DFT results

Formula; Space group; System; Theory; Remark; Result
BaRh₃Sn₂; P6/mmm; -3% (112̄0) biaxial strain; r2SCAN+SOC; doubtful; "density of states within about 0.2 eV of the Fermi energy 0.291 states/eV per atom; energy difference ΔE with respect to the unstrained lattice 29.80 meV per atom"
YbMn₂Pb₂; I4/mmm; -; PBEsol; not the ground state; formation energy per atom 0.18 eV atom⁻¹